amorphous indium gallium oxide with an atomic In:Ga ratio of 3:1, O atom (neighbours In at 2.04 Å (which has 6 O), In at 2.10 Å (6 O), In at 2.11 Å (6 O)), melt-quench model no. 3, without defects, 1 eV smearing, energy calibration from the experimental ZnO peak position by r2SCAN with a full core hole (remark: not checked against measurements; a learned potential made the glass) => peak cross-section of the O K-edge absorption (1st of 3 peaks) 0.82 Mb, peak cross-section of the O K-edge absorption (2nd of 3 peaks) 0.58 Mb, peak cross-section of the O K-edge absorption (3rd of 3 peaks) 0.68 Mb
methylated amorphous SiO2 (a model of SiOCH), with 2.8 Si-CH3 and 1.4 OH per nm², reaction Ru(tmm)(CO)3 → Ru(tmm)(CO)2* + CO (Ru(tmm)(CO)3 = tricarbonyl(trimethylenemethane)ruthenium) at a full inhibitor layer of 1,3-dimethylimidazol-2-ylidene (bound by IMe + H* → C5H9N2*; 0.7 per nm²), 1.45 nm² cell, gas at 10 Pa by transition-state theory on optB88-vdW//r2SCAN+rVV10 (remark: not checked against measurements; one patch of a glass that a learned potential made; the slab may have a lower form; with estimated vibrations) => Arrhenius activation energy of desorption of the gaseous product (250 °C) 0.24 eV, log10 of the rate constant of desorption of the gaseous product in s⁻¹ (250 °C) 11.7
hexagonal silicon nitride (Si₃N₄) (P6₃/m, #176), β-Si₃N₄ type, (0001) biaxial tension with equal in-plane strains, zero stress along the plane normal by DFT (PBEsol) (remark: not checked against measurements) => ideal biaxial strength (first peak of the true stress) 43.1 GPa, engineering biaxial strain at the peak stress 13.1 %
reaction Mo(N(CH3)2)4(NH3)* → Mo(HN(CH3)2)(N(CH3)2)3(NH2)* on Mo/N-terminated β-Mo2N(001) by r2SCAN+rVV10//rev-vdW-DF2 (remark: the same calculation in rev-vdW-DF2 missed its lab check; may include the slab's own magnetism; only an estimate, as no saddle converged) => activation barrier from the adsorbed reactant 0.45 eV
Si(100)-(2×1), with one H on each dimer atom, reaction Si-H* + SiH(NMe2)3 → Si-SiH(NMe2)2* + HNMe2 (ligand exchange on a hydrogen-ended surface), 1.18 nm² cell by r2SCAN+rVV10 (remark: not checked against measurements) => adsorption energy before reaction (negative if bound) -0.53 eV, reaction energy (from the separated reactants to the separated products) 0.15 eV, reaction energy (from the separated reactants to the adsorbed products, before desorption) -0.17 eV, desorption energy of the gaseous product 0.32 eV
O vacancy near the interface of a HfO₂ and SiO₂ bilayer on Si(110), HfO₂ outermost, 0.6 Å into the amorphous SiO2 from interface 2, the first interface of SiO2 with HfO2, at a site bonded to 2 Hf + 1 Si by hybrid DFT (HSE06) (remark: one site in one model; shallow levels aren't counted) => stable charge with the Fermi level at the VBM of Si 2 e, stable charge with the Fermi level at the CBM of Si 0.00 e
cubic iridium (Ir) (Fm3̄m, #225), lithium impurity atoms dissolved by PBEsol on r2SCAN geometries (remark: the same calculation in r2SCAN missed its lab check on differences between solutes) => equilibrium activation energy of diffusion by vacancies, from its most stable site 4.44 eV
indium phosphide (InP), substitutional erbium impurity at the indium site, charge state q = 0 by DFT (PBEsol) => distance from Er to P (the 4 nearest P) 2.65 Å, stretching force constant between Er and P (the 4 nearest P) 6.5 eV/Å²
α-germanium selenide (Pnma, #62), substitutional yttrium impurity at the germanium site by HSE06 + a hydrogenic model with r2SCAN's band mass (remark: this method missed its lab check) => transition level above valence band (+1/0) 1.35 eV, transition level below conduction band (+1/0) 0.01 eV
0.25 ML O(hcp)/Ru(0001)-(2×2), C atom (in C2H5Zn; bonded to 3 H and C) of the adsorbed product of the step ZnEt2 → ZnEt* + Et*, surface coverage 0.99 nm⁻² by r2SCAN on r2SCAN+rVV10 geometries (remark: the product may have lower forms) => Bader charge of C (ground state) 0.05 e
hexagonal tantalum nitride (TaN) (P6̄2m, #189), interstitial chlorine atom, other low-energy position, Cl in place of a host N pushed off-site, Cl neighbors Ta ×5 and N ×6, Cl offset 0.16 Å from the nearest regular N lattice site by r2SCAN+rVV10 on rescaled r2SCAN geometries (remark: not checked against measurements; the small cell strains the interstitial, raising its energy) => relative energy (above r2SCAN's most stable site, which has Cl next to 5 Ta and 3 N, host N displaced off the lattice sites; without zero-point energy) 0.09 eV
Hf₀.₅Zr₀.₅O₂:Ce (Pca2₁, Ce on 6.25% of cation sites), biaxially strained (0%) (001) film, single Hf₁₅Zr₁₅Ce₂O₆₄ SQS, coherent polarization reversal through the tetragonal structure by HSE06 on r2SCAN+rVV10 geometries (remark: not checked against measurements) => switching barrier 50.8 meV per formula unit